Simulation summary

hydroxylated m-HfO₂(1̄11) surface with terminal OH, bridging OH and H₂O coverages of 2.3, 2.3 and 2.3 nm⁻², C atom (in C12H33HfN4; bonded to 3 H and C; one of 4 alike) of reacted Hf(NEtMe)4 (turned into C12H33HfN4 (with H from the slab, on Hf and O)), coverage 0.76 × 10¹⁴ cm⁻² | r²SCAN ΔSCF on r²SCAN+rVV10 geometries (remark: not checked against measurements; other products may be lower) | C 1s BE shift referenced to C attached to 3 H and one C in TEMAHf vapor: -0.36 eV | initial-state effect on the C 1s BE shift relative to the C atom bonded to 3 H and C in Hf(NEtMe)4 vapor: 0.46 eV | ΔEFS for C 1s relative to C bonded to 3 H and C in gaseous Hf(NEtMe)4: -0.82 eV
bare monoclinic ZrO2(-111), C atom (in C3H5O2; bonded to 3 H and C) of reacted EtCOOH (split into C3H5O2 (on Zr) and H (on O)), coverage 0.75 per nm² | HSE06 ΔSCF on r²SCAN+rVV10 geometries (remark: not checked against measurements; other products may be lower) | ΔEB(C 1s) vs. CH3CH2COOH(g) (C atom bonded to 3 H atoms and to C): -0.84 eV
α-Al₂O₃ (0001) (hydroxylated, bridging OH: 15.3 nm⁻²), C atom (in C5H5Ru; bonded to H, 2 C and Ru; one of 5 alike) of the adsorbed product of the step O-H* + RuCp2 → O-Ru(C5H5)* + CpH, coverage 0.73 × 10¹⁴ cm⁻² | r²SCAN ΔSCF on r²SCAN+rVV10 geometries (remark: not checked against measurements; the product may have lower forms) | core-level C 1s binding-energy shift (relative to C bonded to H, 2 C and Ru in gaseous RuCp2): -1.01 eV | initial-state part of the C 1s shift (relative to C bonded to H, 2 C and Ru in gaseous RuCp2): -0.31 eV
bare Cu(111) slab, C atom (in C2H5; bonded to 2 H and C, and to 2 Cu of the surface) of the adsorbed product of the step ZnEt* → Zn* + Et* (earlier: ZnEt2 dissociates at its bond to Et), coverage 1.14 × 10¹⁴ cm⁻² | RPBE ΔSCF on r²SCAN+rVV10 geometries (remark: not checked against measurements; the product may have lower forms) | C 1s core-level shift vs. C bonded to 3 H and C in gaseous DEZ (adsorbate-free surface work function added): -2.14 eV
OH-terminated α-cristobalite SiO₂(101) bearing 4.9 single Si–OH groups per square nanometer, C atom (in C12H31GaN3; bonded to 2 H, N and C; C-N 1.49 Å, C-C 1.51 Å; one of 2 alike) of reacted Ga(NEt2)3 (turned into C12H31GaN3 (with H from the slab, on O)), coverage 0.61 × 10¹⁴ cm⁻² | HSE06 ΔSCF on r²SCAN+rVV10 geometries (remark: not checked against measurements; other products may be lower) | core-level C 1s binding-energy shift (relative to C bonded to 2 H, N and C in gaseous Ga(NEt2)3): 0.91 eV
bare AlN(10-10), C atom (in C4H10Al; bonded to 3 H and C; C-C 1.54 Å) of reacted AlEt3 (split into C4H10Al (on Al and N) and C2H5 (on Al)), coverage 1.08 per nm² | r²SCAN ΔSCF on r²SCAN+rVV10 geometries (remark: not checked against measurements; other products may be lower) | C 1s XPS chemical shift vs. C bonded to 3 H and one C in gaseous triethylaluminium: 0.02 eV | ΔEi of the C 1s level w.r.t. C bonded to 3 H and C in gaseous AlEt3: 1.58 eV | CLS_FS of C 1s with respect to C bonded to 3 H and C in gaseous AlEt3: -1.56 eV
(2×1)-reconstructed Si(100) surface with each dimer atom capped by one Cl, C atom (in C4H11N; bonded to 3 C and N) of reacted tBuNH2 (bonded to the surface, from which Cl came loose), coverage 0.85 × 10¹⁴ cm⁻² | HSE06 ΔSCF on r²SCAN+rVV10 geometries (remark: not checked against measurements; other products may be lower) | core-level C 1s binding-energy shift (relative to C bonded to N and 3 C in gaseous tBuNH2): 0.66 eV
Mo(110) with one threefold-site O atom per two top-layer Mo atoms (2×1 periodicity), C atom (in C13H17HfO; bonded to 3 H and O) of reacted Hf(MeCp)2Me(OMe) (split into C13H17HfO (on Mo and O) and CH3 (on Mo)), coverage 0.55 × 10¹⁴ cm⁻² | RPBE ΔSCF on r²SCAN+rVV10 geometries (remark: not checked against measurements; other products may be lower) | core-level C 1s binding-energy shift (relative to C bonded to 3 H and O in gaseous Hf(MeCp)2Me(OMe), after adding the adsorbate-free surface's work function): -0.61 eV
OH/H-terminated Ge(100)-(2×1) (one of each per dimer, all OH on the same side of the dimer row), C atom (in C8H25HfN4; bonded to 3 H and N; C-N 1.48 Å; one of 4 alike) of reacted Hf(NMe2)4 (turned into C8H26HfN4O (with H2O from the slab, on Ge and O)), coverage 0.78 × 10¹⁴ cm⁻² | PBEsol ΔSCF on r²SCAN+rVV10 geometries (remark: not checked against measurements; other products may be lower) | C 1s core-level shift (CLS) vs. C bonded to 3 H and N in gas-phase TDMAH, averaged over 8 such atoms: -1.07 eV
diamond (C), Al-Mg pair (Al_C–Mg_C), charge -1, atom: C with 3 C at 1.51 to 1.52 Å and 1 Al at 1.87 Å, 1.9 Å from the defect | r²SCAN ΔSCF (remark: such values missed their lab check; one k-point can split like atoms by about 0.3 eV) | ΔEB(C 1s) relative to the perfect crystal: -3.22 eV | initial-state component of the carbon 1s XPS chemical shift, referenced to the defect-free host: -3.30 eV | ΔEB(C 1s) due to final-state effects (vs. the pristine host): 0.08 eV
unterminated 4H-SiC(112̄0) surface, C atom (bonded to 3 H and N; one of 8 alike) of intact adsorbed Hf(NMe2)4, coverage 0.93 × 10¹⁴ cm⁻² | r²SCAN ΔSCF on r²SCAN+rVV10 geometries (remark: not checked against measurements; partly dissociated, with a bond stretched by over 18%) | C 1s core-level shift (CLS) vs. C bonded to 3 H and N in gas-phase TDMAH, averaged over 8 such atoms: 0.62 eV | ΔEIS(C 1s) relative to C bonded to 3 H and N in gaseous Hf(NMe2)4, averaged over 8 such atoms: 2.09 eV | ΔEFS(C 1s) vs. ⟨C(3 H, N)⟩ over 8 atoms in Hf(NMe2)4(g): -1.47 eV
bare Pnma-NiSi(010) (shortest cell edge along b), C atom (bonded to H, N and C, and to Si of the surface) of intact adsorbed pyrrole, coverage 0.89 × 10¹⁴ cm⁻² | r²SCAN ΔSCF on r²SCAN+rVV10 geometries (remark: not checked against measurements; the thin slab distorts; the surface is metastable, as it has a lower form) | core-level C 1s binding-energy shift (relative to C bonded to H, N and C in gaseous pyrrole, after adding the adsorbate-free surface's work function): -0.63 eV | initial-state part of the C 1s shift (relative to C bonded to H, N and C in gaseous pyrrole, after adding the adsorbate-free surface's work function): 2.00 eV | final-state (screening) part of the C 1s shift (relative to C bonded to H, N and C in gaseous pyrrole, after adding the adsorbate-free surface's work function): -2.63 eV
gaseous trimethylindium (InMe3), C atom (bonded to 3 H and In; one of 3 alike), gas phase, single molecule | all-electron r²SCAN ΔSCF on r²SCAN+rVV10 geometries (remark: its lab check passed, but lacked some of these elements) | XPS chemical shift of C 1s vs. C bonded to 4 H in CH₄(g): -1.50 eV
adsorbate-free cubic-phase TaN(100) with structural distortion, C atom (bonded to 2 H and 2 C; 2.7 Å above the adsorbate-free surface's top heavy atom) of intact adsorbed BuSH, coverage 0.65 × 10¹⁴ cm⁻² | PBEsol ΔSCF on r²SCAN+rVV10 geometries (remark: not checked against measurements; the thin slab distorts; the surface is metastable, as it has a lower form; the slab is probably too thin, so it may be 0.4 eV off; the hole is probably overscreened in this small cell) | core-level C 1s binding-energy shift (relative to C bonded to 2 H and 2 C in gaseous BuSH, 1.52 and 1.53 Å from its heavy neighbours, after adding the adsorbate-free surface's work function): -1.28 eV
bare Ir(111) slab, C atom (bonded to 3 H and Si; one of 3 alike) of intact adsorbed SiMe3(OH), coverage 0.98 × 10¹⁴ cm⁻² | RPBE ΔSCF on r²SCAN+rVV10 geometries (remark: not checked against measurements) | core-level C 1s binding-energy shift (relative to C bonded to 3 H and Si in gaseous SiMe3(OH), after adding the adsorbate-free surface's work function): -0.64 eV
NH₂/NH-terminated a-Si₃N₄ (4.3 NH₂ nm⁻², 4.3 NH nm⁻²), C atom (in a molecule with no bond to the surface; bonded to 2 H and 2 C; 1.5 Å above the adsorbate-free surface's top heavy atom) of intact adsorbed Ru(EtCp)2, coverage 0.86 × 10¹⁴ cm⁻² | r²SCAN ΔSCF on r²SCAN+rVV10 geometries (remark: not checked against measurements; one small patch, and a learned potential made the glass; the surface is metastable, as it has a lower form) | core-level C 1s binding-energy shift (relative to C bonded to 2 H and 2 C in gaseous Ru(EtCp)2): -1.44 eV | initial-state part of the C 1s shift (relative to C bonded to 2 H and 2 C in gaseous Ru(EtCp)2): -0.49 eV | final-state (screening) part of the C 1s shift (relative to C bonded to 2 H and 2 C in gaseous Ru(EtCp)2): -0.95 eV
bare Ti(0001), C atom (in C5HF4O2; bonded to 2 C and O, and to Ti of the surface) of reacted hexafluoroacetylacetone (enol) (split into C5HF4O2 (on Ti), 2 × F (on Ti) and H (on Ti)), coverage 0.84 per nm² | r²SCAN ΔSCF on r²SCAN+rVV10 geometries (remark: not checked against measurements; other products may be lower) | core-level C 1s binding-energy shift (relative to C bonded to O and 2 C in gaseous Hhfac, 1.23, 1.43 and 1.54 Å from its heavy neighbours, after adding the adsorbate-free surface's work function): -3.43 eV | initial-state part of the C 1s shift (relative to C bonded to O and 2 C in gaseous Hhfac, 1.23, 1.43 and 1.54 Å from its heavy neighbours, after adding the adsorbate-free surface's work function): -0.73 eV | final-state (screening) part of the C 1s shift (relative to C bonded to O and 2 C in gaseous Hhfac, 1.23, 1.43 and 1.54 Å from its heavy neighbours, after adding the adsorbate-free surface's work function): -2.70 eV
bare Pt(111), C atom (in C2H6Ga; bonded to 3 H and Ga; one of 2 alike) of the adsorbed product of the step GaMe3 → GaMe2* + Me*, coverage 0.94 per nm² | PBEsol ΔSCF on r²SCAN+rVV10 geometries (remark: not checked against measurements; the program warned about the relaxation's electronic state; the product may have lower forms) | EB(C 1s) + Φ(adsorbate-free surface) − EB(C 1s, C bonded to 3 H and Ga in gas-phase GaMe3): -1.22 eV
Ru(0001), with a full layer of H in fcc hollows, C atom (in a molecule with no bond to the surface; bonded to H and 2 C; one of 5 alike) of intact adsorbed aniline, coverage 0.99 per nm² | r²SCAN ΔSCF on r²SCAN+rVV10 geometries (remark: not checked against measurements) | core-level C 1s binding-energy shift (relative to C bonded to H and 2 C in gaseous aniline, a mean over 5 such atoms, after adding the adsorbate-free surface's work function): -1.08 eV | initial-state part of the C 1s shift (relative to C bonded to H and 2 C in gaseous aniline, a mean over 5 such atoms, after adding the adsorbate-free surface's work function): 0.74 eV | final-state (screening) part of the C 1s shift (relative to C bonded to H and 2 C in gaseous aniline, a mean over 5 such atoms, after adding the adsorbate-free surface's work function): -1.82 eV
clean (110)-oriented NiAl surface, C atom (in a molecule with no bond to the surface; bonded to 3 C and Pt) of intact adsorbed Pt(MeCp)Me3, coverage 1.08 × 10¹⁴ cm⁻² | r²SCAN ΔSCF on r²SCAN+rVV10 geometries (remark: not checked against measurements; a charge-transfer final state, so the main line may lie higher) | core-level C 1s binding-energy shift (relative to C bonded to 3 C and Pt in gaseous Pt(MeCp)Me3, after adding the adsorbate-free surface's work function): -0.70 eV | final-state (screening) part of the C 1s shift (relative to C bonded to 3 C and Pt in gaseous Pt(MeCp)Me3, after adding the adsorbate-free surface's work function): -1.41 eV
bare Rh(111) slab, C atom (bonded to 3 H and C) of intact adsorbed Pt(MeCp)Me3, coverage 1.01 × 10¹⁴ cm⁻² | r²SCAN ΔSCF on r²SCAN+rVV10 geometries (remark: not checked against measurements; partly dissociated, with a bond stretched by over 18%) | core-level C 1s binding-energy shift (relative to C bonded to 3 H and C in gaseous Pt(MeCp)Me3, after adding the adsorbate-free surface's work function): -1.65 eV | initial-state part of the C 1s shift (relative to C bonded to 3 H and C in gaseous Pt(MeCp)Me3, after adding the adsorbate-free surface's work function): 0.63 eV | final-state (screening) part of the C 1s shift (relative to C bonded to 3 H and C in gaseous Pt(MeCp)Me3, after adding the adsorbate-free surface's work function): -2.28 eV
OH-terminated amorphous InGaZnO₄ (6.9 OH nm⁻²), C atom (bonded to H and 2 C; one of 5 alike) of intact adsorbed aniline, coverage 0.86 × 10¹⁴ cm⁻² | HSE06 ΔSCF on r²SCAN+rVV10 geometries (remark: not checked against measurements; one small patch, and a learned potential made the glass; the surface is metastable, as it has a lower form) | carbon 1s core-level binding-energy shift relative to C bonded to H and 2 C in gaseous aniline, a mean over 5 such atoms: -0.02 eV
CuAu-type InGaAs₂, C-Sn pair (C_As–Sn_In), In and Ga in alternate (001) planes (the real alloy is mostly random), charge 0, atom: C with 2 Ga at 2.07 Å, 1 Sn at 2.21 Å and 1 In at 2.29 Å, part of the defect | PBEsol ΔSCF on r²SCAN geometries (remark: such values missed their lab check; one k-point can split like atoms by about 0.3 eV) | C 1s binding energy minus that of carbon substituting for arsenic in charge state -1: 0.57 eV
bare W(110) slab, C atom (in C8H13Pt; bonded to H, 2 C and Pt) of reacted Pt(MeCp)Me3 (split into C8H13Pt (on W) and CH3 (on W)), coverage 0.88 × 10¹⁴ cm⁻² | RPBE ΔSCF on r²SCAN+rVV10 geometries (remark: not checked against measurements; other products may be lower) | core-level C 1s binding-energy shift (relative to C bonded to H, 2 C and Pt in gaseous Pt(MeCp)Me3, C-C 1.43 Å, C-Pt 2.33 Å, after adding the adsorbate-free surface's work function): -0.88 eV
clean C54-TiSi₂(001), C atom (bonded to 3 H and N; one of 8 alike) of intact adsorbed Ta(NMe2)5, coverage 0.64 × 10¹⁴ cm⁻² | RPBE ΔSCF on r²SCAN+rVV10 geometries (remark: not checked against measurements; the thin slab distorts; the surface is metastable, as it has a lower form; at best metastable, as a reacted form is lower; the hole is probably overscreened in this small cell) | C 1s XPS chemical shift vs. C bonded to 3 H and N in gas-phase Ta[N(CH3)2]5 (adsorbate-free surface work function added): -1.16 eV
hydroxylated bixbyite In2O3(111), with 3.4 bridging OH per nm², C atom (in C5H5Mg; bonded to H, 2 C and Mg; one of 5 alike) of the adsorbed product of the step O-H* + MgCp2 → O-Mg(C5H5)* + CpH, coverage 0.56 per nm² | PBEsol ΔSCF on r²SCAN+rVV10 geometries (remark: not checked against measurements; the product may have lower forms) | C 1s XPS chemical shift vs. C bonded to H, 2 C and Mg in gaseous Cp2Mg: -1.47 eV
Si0.5Ge0.5(100), with OH on each dimer's Si and H on its Ge, on alternate sides of the row, C atom (in C8H25N4Zr; bonded to 3 H and N; one of 8 alike) of reacted Zr(NMe2)4 (turned into C8H25N4Zr (with H from the slab, on O)), coverage 0.82 per nm² | r²SCAN ΔSCF on r²SCAN+rVV10 geometries (remark: not checked against measurements; one random arrangement of the alloy; other products may be lower) | C 1s core-level binding-energy shift relative to C bonded to 3 H and N in gaseous Zr(NMe2)4, averaged over 8 such atoms: -0.56 eV | initial-state part of the C 1s shift (relative to C bonded to 3 H and N in gaseous Zr(NMe2)4, a mean over 8 such atoms): 0.46 eV | screening contribution to the C 1s CLS vs. C bonded to 3 H and N in gas-phase tetrakis(dimethylamido)zirconium, mean of 8 such atoms: -1.02 eV
bare Pd(111), C atom (bonded to 3 H and C) of intact adsorbed acetic acid, coverage 0.95 per nm² | PBEsol ΔSCF on r²SCAN+rVV10 geometries (remark: not checked against measurements; the hole is probably overscreened in this small cell; a charge-transfer final state, so the main line may lie higher) | C 1s binding energy shift with respect to C bound to 3 H and another C in gaseous AcOH (adsorbate-free surface's work function added): -0.63 eV
SiO₂/4H-SiC(112̄0) structure after nitridation, C atom (bonded to 1 C at 1.63 Å and 3 Si at 1.91 to 1.95 Å; bonded to the added C; 3.6 Å into the 4H-SiC from the interface) at C on Si's site (charge 0; 2.3 Å into the 4H-SiC from the interface) in a stack | HSE06 ΔSCF (remark: atoms' shifts narrowly missed their lab check; one small model of the interface) | C 1s core-level shift relative to the mean binding energy inside defect-free 4H-SiC: 0.70 eV
clean (110)-oriented InAs surface, C atom (in C3H9Si; bonded to 3 H and Si; one of 3 alike) of the adsorbed product of the step SiMe3(NMe2) → SiMe3* + NMe2*, coverage 0.64 × 10¹⁴ cm⁻² | r²SCAN ΔSCF on r²SCAN+rVV10 geometries (remark: not checked against measurements; the product may have lower forms) | C 1s BE shift referenced to C attached to 3 H and one Si in TMSDMA vapor: -0.88 eV | initial-state C 1s CLS (ref.: C bonded to 3 H and Si in gas-phase DMATMS): 0.77 eV | final-state contribution to the C 1s core-level shift relative to C bonded to 3 H and Si in gas-phase SiMe3(NMe2): -1.65 eV
hydroxylated wurtzite ZnO(0001), with 5.6 bridging OH per nm², C atom (bonded to 3 H and C; C-C 1.53 Å) of intact adsorbed acetylacetone (enol), coverage 0.92 per nm² | HSE06 ΔSCF on r²SCAN+rVV10 geometries (remark: not checked against measurements; the slab has an unscreened polarization field; at best metastable, as a reacted form is lower; a bond of the surface opens) | carbon 1s core-electron binding energy shift (ΔCEBE) relative to the C site bonded to 3 H and one C in gaseous H(acac), 1.49 Å from its non-hydrogen neighbor: -3.16 eV
clean (100)-oriented TiN surface, C atom (in C2H5; bonded to 3 H and C) of the adsorbed product of the step ZnEt2 → ZnEt* + Et*, coverage 0.86 × 10¹⁴ cm⁻² | r²SCAN ΔSCF on r²SCAN+rVV10 geometries (remark: not checked against measurements; the product may have lower forms) | C 1s core-level shift vs. C bonded to 3 H and C in gaseous DEZ (adsorbate-free surface work function added): -2.67 eV | initial-state part of the C 1s shift (relative to C bonded to 3 H and C in gaseous ZnEt2, after adding the adsorbate-free surface's work function): -0.60 eV | final-state (screening) part of the C 1s shift (relative to C bonded to 3 H and C in gaseous ZnEt2, after adding the adsorbate-free surface's work function): -2.07 eV